With BEEF-vdW, we obtain for a neutral As-on-P antisite (next to 4 In) in In5Al3P3As5 in Pm (32-atom cell, from the pure elements) (remark: doubtful: it includes the strain energy of another functional's geometry) a formation energy of 0.2 eV. With PBEsol, we obtain for a Zn$_{Ni}$ center (site 1 of 6) in trigonal Co$_5$Pt$_3$Ni$_6$ in #156 (dopant: Zn, 16.7%) a lattice constant a of 2.593 Å, a lattice constant c of 28.51 Å, a mean distance from the doped site to its 12 nearest neighbours of 2.586 Å and a change in volume per atom of 1.189 %. With PBEsol, we obtain for orthorhombic Sr$_2$AgZn in #38 a volume of 30 Å³/atom. Calculations on As substituting for S in Zn4SSe2Te in Cm (1 in 4) with r2SCAN yield a lattice constant a of 13.48 Å, a lattice constant b of 4.021 Å, a lattice constant c of 7.012 Å, a mean distance from the doped site to its 4 nearest neighbours of 2.388 Å and a change in volume per atom of 0.688 %.